Calculated properties

MgRb2S4Si (Fddd) | HSE06 | calculated direct band gap: 4.07 eV | calculated band gap including spin-orbit coupling: 4.07 eV
C6H8N10 (P2_1/c) | r2SCAN+rVV10 | distance between the nearest hydrogen and nitrogen atoms: 1.01 angstrom | distance between the nearest carbon and nitrogen atoms: 1.32 angstrom
CaLaPd5Sb2 (P4/mmm) | r²SCAN | unsigned quadrupole coupling constant (QCC) of La: 19.4 MHz | position of the highest-frequency peak in the lanthanum NQR spectrum: 4.16 MHz | EFG tensor eigenvalue Vzz for Sb: 21.3 ×10²¹ V/m² | (Vxx − Vyy)/Vzz at the Sb site: 0.00 | unsigned quadrupole coupling constant (QCC) of Sb: 279 MHz | position of the highest-frequency peak in the antimony NQR spectrum: 83.8 MHz
Nb4ZnC2As (P-6m2) | r²SCAN | real part of the dielectric function at 633 nm: 2.3 | imaginary part of the dielectric function at 633 nm: 21
chrysoberyl-type BeCr2O4 | r2SCAN+U | shear modulus of elasticity: 127 GPa | Young's modulus E: 321 GPa | transverse contraction ratio: 0.26 | density: 4.63 g/cm^3 | bulk modulus under hydrostatic loading: 221 GPa | elastic anisotropy (universal index): 0.04 [measured: density = 4420 kg/m³]
Cl6Fr2KY (Fm-3m) | r2SCAN+rVV10 | average volume per atom: 34.3 Å³ per atom
spinel MgIn2O4 (Fd-3m) | HSE06 | calculated band gap: 3.54 eV
LaPTe (Pnma) | r2SCAN+rVV10 | density: 6.03 g/cm^3